Computed values

a cell of 16 BaO formula units in the NaCl structure with 1 Mg substituting for Ba (stress-free, space group R3m, pseudocubic axes a ≤ b ≤ c) was studied in DFT-LDA (remark: the same calculation in PBEsol on the r2SCAN+rVV10 structure missed its lab check), where its ε∞,aa equals 4.29, its bb component of the electronic dielectric tensor equals 4.29 and its optical-frequency dielectric constant for E ∥ c equals 4.29. Within PBEsol on r2SCAN+rVV10 geometries, perovskite-phase SrZrO3 with 2 niobium substituted for zirconium and 1 strontium vacancy for every 8 formula units (lowest arrangement found, stress-free, space group P1, pseudocubic axes a ≤ b ≤ c) (remark: this method missed its lab check) is found to have an ε∞,aa of 4.87, a bb component of the electronic dielectric tensor of 4.85 and an optical-frequency dielectric constant for E ∥ c of 4.92. rutile TiO2 with 1 In for Ti and 1 Cl for O in 16 formula units (lowest arrangement found, stress-free, space group Cm, the ideal rutile cell's axes a ≤ b) was studied in DFT-LDA (remark: the same calculation in PBEsol on the r2SCAN+rVV10 structure missed its lab check; the rutile cell can't hold a distortion that may lower it), where its ε∞,aa equals 6.85, its bb component of the electronic dielectric tensor equals 6.79 and its optical-frequency dielectric constant for E ∥ c equals 8.19. Within GGA-PBEsol, layered perovskite Sr4Ti3O10 (Ruddlesden-Popper type) with Ba occupying 4 of the Sr sites in every 2 formula units (lowest arrangement found, stress-free, space group Fmm2, the ideal Ruddlesden-Popper cell's axes a ≤ b) (remark: the same calculation in PBEsol on the r2SCAN+rVV10 structure missed its lab check) is found to have an ε∞,aa of 5.81, a bb component of the electronic dielectric tensor of 5.81 and an optical-frequency dielectric constant for E ∥ c of 5.61.